First-principles data

formula & functional & remark & breaking Mo-C bond distance at the TS [Å] & C-H separation at the saddle point for the nascent bond [Å] & modulus of the imaginary harmonic frequency of the transition structure on a rigid slab [cm-1] & total net Bader charge of the adsorbed species in the TS geometry [e] & ΔZPE‡ (forward) [eV] \\
\hline
reaction MoO2(C2H5)Cl* + H* → MoO2Cl* + C2H6* on the Mo(110) surface & rev-vdW-DF2 & further bonds break past the saddle & 2.29 & 1.44 & 684 & -1.82 & 0.04 \\